Computed values

Crystal, Space group, Method, Height of the lowest empty d state above the conduction band bottom from one-shot GW on top of HSE06 [eV]
NiO, Fm-3m, spin-polarised G0W0 from HSE06, 0.54
cubic Mo₂MgO₄, #227, spin-polarised G0W0 from HSE06, 0.00
orthorhombic VTiO₄, #20, spin-polarised G0W0 from HSE06, 0.00
cubic Cr₄FeMgO₈, #216, spin-polarised G0W0 from HSE06, 0.00
monoclinic CoO₂, #12, spin-polarised G0W0 from HSE06, 0.00
Ni2GeO4, Fd-3m, spin-polarised G0W0 from HSE06, 0.90